When tetragonal P42/nmc Hf₀.₅Zr₀.₅O₂ with Al substituting 6.25% of the cation sites and charge-compensating vacancies on 1.56% of the O sites (clamped to the polar phase's (111) plane at 0% biaxial strain, in its own lowest orientation, one quasi-random Hf15Zr15Al2O63 cell) is calculated with r²SCAN+rVV10 (remark: the tetragonal cell is distorted, and is tetragonal only on average), the effective coordination number of Al is 4.0, the mean bond distance of Al to its bonded neighbours is 1.810 Å, the effective coordination number of Hf is 6.2, the mean bond distance of Hf to its bonded neighbours is 2.118 Å, the effective coordination number of Zr is 6.6 and the mean bond distance of Zr to its bonded neighbours is 2.152 Å.

When an O atom (neighbours Ga at 1.92 Å (which has 4 O), Zn at 2.08 Å (4 O), Zn at 2.08 Å (4 O), In at 2.18 Å (5 O)) in amorphous InGaZnO4 (defect-free, quenched sample 4, 1 eV broadening, energy scale calibrated to ZnO's measured peak) is calculated with LAK with a full core hole on r²SCAN geometries (remark: such values missed their lab check; a learned potential made the glass), the rising-edge energy at 0.25 Mb in the O K-edge absorption spectrum is 532.20 eV, the spectral centroid Ec of the oxygen K-edge absorption in the range 528 to 548 eV is 538.40 eV, the energy position of peak 1 of 4 in the O K-edge X-ray absorption near-edge structure is 535.2 eV, the energy position of oxygen K-edge XANES peak 2 of 4 is 536.7 eV, the position of the 3rd of 4 oxygen K-edge X-ray absorption peaks is 542.3 eV and the O K-edge XANES peak energy (peak 4 of 4) is 545.0 eV.

When CH₃N(CH₃)CCH₂* on Al/Ni-terminated NiAl(110) is calculated with rev-vdW-DF2, the d(C_ads–Ni_surf), shortest is 2.06 Å, the d(C_ads–Al_surf), shortest is 2.05 Å, the d(N_ads–Al_surf), shortest is 2.08 Å, the r(C–C) within the adsorbate is 1.40 Å and the d_max(C-N) within the adsorbate is 1.49 Å.

We ran DD-PBE0 on HSE06 geometries on an interstitial calcium atom in silicon (Si) (charge +1, spin 1/2, about C3v symmetry, nucleus: Si with 4 Si at 2.35 to 2.36 Å, 8.07 Å from the atom with the most spin, mean of 6 alike) (remark: probably depends on the cell's size; the isotropic part lacks core polarization) and found that its isotropic hyperfine interaction with the ²⁹Si nucleus is -14.1 MHz and its ²⁹Si dipolar hyperfine coupling T (A∥ = a_iso + 2T) is -0.16 MHz.

We ran optB88-vdW on rev-vdW-DF2 geometries on an ordered monolayer of the alcohol C8H18O (R-OH → RO* + ½ H2, R = octyl) on clean Cu(111) single-crystal surface (remark: not checked against measurements; a small difference, which magnifies errors) and found that its reaction energy ΔEr per molecule inserted into the monolayer (from 3.64 to 4.55 molecules/nm², negative if downhill) is -1.0 eV and its reaction energy ΔEr per molecule inserted into the monolayer (from 4.55 to 5.21 molecules/nm², negative if downhill) is -0.8 eV.

When the gas-phase dissociation GaHEt2⁻ → GaEt2⁻ + H is calculated with ωB97M-V//ωB97X-D3(BJ) (remark: not checked against measurements; the ion is at best metastable), the energy change on dissociation at 0 K is 2.33 eV.

When a boron-for-calcium substitution in alpha-calcium fluoride is calculated with G0W0 from r²SCAN + r²SCAN relaxation energies (remark: the host's gap may be too narrow; not converged with the cell's size; not checked against measurements), the charge-state transition level (1−/2−) referenced to the VBM is 10.06 eV.

When the gas-phase reaction MoH2Cp2 + C6H5OH → MoH(OC6H5)Cp2 + H2 (second reactant: a molecular model of a phenolic hydroxyl; surface modeled: an oxidised carbon mask, or a resist) is calculated with transition-state theory with Eckart tunneling on ωB97M-V//ωB97X-D3(BJ) (remark: not checked against measurements), the log10 of the bimolecular rate constant in cm³/(molecule·s) at 100 °C (high-pressure limit) is -39.1, the log10 of the bimolecular rate constant in cm³/(molecule·s) at 200 °C (high-pressure limit) is -34.1, the log10 of the bimolecular rate constant in cm³/(molecule·s) at 300 °C (high-pressure limit) is -30.7 and the log10 of the bimolecular rate constant in cm³/(molecule·s) at 400 °C (high-pressure limit) is -28.4.

When the reaction HCOOH* → HCO* + OH* on Mo(110) precovered with 5.3 Cl per nm² (1.12 nm² cell) is calculated with harmonic transition-state theory on optB88-vdW//rev-vdW-DF2 (remark: the same calculation in rev-vdW-DF2 missed its lab check on clean surfaces' barriers; the layer rearranges into a higher form than its reference, and a lower one may exist), the lg(k_fwd/s⁻¹) at 200 °C is 10.7, the lg(k_fwd/s⁻¹) at 300 °C is 11.2, the lg(k_fwd/s⁻¹) at 400 °C is 11.5 and the log10(k_rev/s⁻¹) at 300 °C, per site at unit coverages is -1.7.

We ran CCSD(T)//ωB97X-D3(BJ) on gaseous ReS2 (name: rhenium disulfide) (remark: not checked against measurements) and found that its vertical first electron affinity is 2.53 eV, its electron affinity (adiabatic) is 2.60 eV and its vertical detachment energy of the anion is 2.68 eV.

When the gas-phase dissociation AsH(NH2)⁻ → AsH + NH2⁻ is calculated with ωB97M-V//ωB97X-D3(BJ) (remark: not checked against measurements), the energy change on dissociation at 0 K is 2.86 eV.

We ran DFT (r2SCAN) on a Ga atom (neighbours O at 1.82, 1.82, 1.86 and 1.88 Å; nearest metal Ga at 2.99 Å; 4.59 Å from the defect) at an O vacancy (charge +1; the missing O was bonded to 1 In, 1 Ga and 1 Zn; nearest metals Ga at 1.6 Å, In at 2.0 Å, Zn at 2.4 Å, Zn at 3.2 Å and Zn at 3.3 Å) in amorphous In-Ga-Zn oxide (In:Ga:Zn = 1:1:2) (remark: a learned potential made the glass; this form is never the stable one in HSE06) and found that its s-orbital spin population in the atom's PAW sphere is 0.001 electrons, its atomic p spin population (PAW sphere) is 0.001 electrons and its d spin density integrated over the atom's PAW sphere is 0.001 electrons.

We ran PBEsol + Kubo-Greenwood on anti-site disordering in AlAu (P2₁/m) (long-range order parameter 0.00, where 1 is ordered and 0 random, atoms at rest, averaged over directions) (remark: not checked against measurements; the perfect host distorts too; the lattice partly rebuilt itself on relaxing; a cell changed shape, which a film might not allow; not fully relaxed) and found that its residual resistivity ρ0 is 88.1 uOhm cm.

When gaseous HfEt⁺ (singlet, rearranged, cation of: ethylhafnium) is calculated with B2GP-PLYP-D3(BJ)//ωB97X-D3(BJ), the ΔE_elec(triplet − singlet) is 0.21 eV.

When gaseous TiF3Cl is calculated with PBE0-D3(BJ), the total dipole moment is 0.15 D, the energy of the highest occupied molecular orbital is -10.21 eV, the calculated ΔE_HOMO-LUMO is 6.94 eV, the E_ZPVE is 22.6 kJ/mol, the S⦵(298 K) is 330 J/(mol K) and the wavenumber of the strongest IR-active mode in the harmonic approximation is 804 cm-1.

When the homogeneous gas-phase silylation step NiCl₂ + SiH₄ → Ni(SiH₃)Cl + HCl is calculated with ωB97M-V//ωB97X-D3(BJ), the Eckart tunnelling factor κ at 100 °C for the highest TS is 1, the Eckart tunnelling factor κ at 200 °C for the highest TS is 1, the Eckart tunnelling factor κ at 300 °C for the highest TS is 1 and the Eckart tunnelling factor κ at 400 °C for the highest TS is 1.